Simulation summary

1. Zr3Ni7P4 (C2/m): r2SCAN real dielectric function ε_1(633 nm) 6.0, imaginary part of the dielectric function at 633 nm 21
2. AuCu3-type YIn3 (Pm-3m): r2SCAN E_form -0.53 eV atom⁻¹
3. TlPSeS2 (Immm): r2SCAN+rVV10 average volume per atom 25.2 A^3/atom
4. PtAg8Au2 (Immm): r2SCAN interband contribution to ε_2 at 3 eV 5.4, interband contribution to ε_2 at 5 eV 3.9
5. K2(H6TeO6)(SeO4) (C2/c): r2SCAN V_zz(K) 0.95 ×10²¹ V/m², quadrupole asymmetry parameter for potassium 0.36, magnitude of the K quadrupole coupling constant 1.39 MHz, highest K NQR frequency 0.709 MHz, V_zz(Te) -1.86 ×10²¹ V/m², quadrupole asymmetry parameter for tellurium 0.94
6. Ca8IrAu2 (Cm): r2SCAN E_form -0.42 eV atom⁻¹
7. La3Pd2Sn4 (C2/m): r2SCAN shear modulus of elasticity 31.5 GPa, elastic modulus 82.6 GPa, Poisson coefficient 0.31, calculated density 7.64 g/cm^3, bulk modulus −V(∂P/∂V) 72.7 GPa, universal anisotropy 1.2
8. Fe2CoGe (P4/mmm): r2SCAN electronic density of states at the Fermi level N(E_F) 0.62 per eV per atom